Computed values

Calculations on orthorhombic SrMg4Se5 [Imm2] with DFT (r2SCAN) yield a formation energy of -1.54 eV per atom. Calculations on orthorhombic Cu2GeSe3 with DFT (r2SCAN) yield a formation energy of -0.29 eV per atom. In experiments on Cu2GeSe3 (Imm2), the formation enthalpy is -173.9 kJ/mol (298 K, EMF). With DFT (r2SCAN), we obtain for Cs2LaF5 [I-4m2] a formation energy of -3.57 eV per atom. Calculations on tetragonal MgF6 [I4/mmm] with DFT (r2SCAN) yield a formation energy of -1.47 eV per atom.